NbIrPb (space group #216) by GGA-PBEsol → volume 20 Å³/atom
Mg2IrAl3 (space group #194) by GGA-PBEsol → lowest optical phonon at the zone centre (negative if imaginary) 84.54 cm⁻¹
In2GaP2As (space group I-4m2), (100) surface, 6.1 Å film by HSE → surface energy 0.7 J/m2
Zr2PtPdGa2 (space group #187), neutral Pt_Zr, 36-atom simulation cell by HSE → density of states within about 0.4 eV of the Fermi level 0.458 states/eV per atom
HfZrS3Se (space group C2/m), sheet, 2 layers by HSE06+D3 → calculated band gap 1.5 eV
Mg5Ta3N8 (space group #166), neutral v_Mg (site 2 of 3), 32-atom simulation cell by r²SCAN → density of states within about 0.4 eV of the Fermi level 0.001 states/eV per atom
Sc5S2 (space group #15), (001) face, film thickness 12.4 Å by r²SCAN → work function 3.4 eV
CoCuSnBi (space group #156), (11-20) face, film thickness 4.1 Å by BEEF-vdW (remark: doubtful: it includes the strain energy of another functional's geometry) → surface energy 0.7 J/m2
Ce4S5O3 (space group #215) by GGA-PBEsol → hole mass (harmonic mean over directions) 0.952 m_e, highest zone-centre vibration of the computed cell 351.4 cm⁻¹
WGe2 (tungsten digermanide) (space group #139), (101) face, film thickness 12.3 Å by TASK → work function 4.8 eV
Sc2In2GaN5 (space group C2/m), (100) surface, 18.4 Å film by GGA-PBEsol → surface energy 2.6 J/m2
Y8Sb3Te4S (space group R-3m), Si substituting for Sb, 1 in 6 by r²SCAN → substitution energy 0.4 eV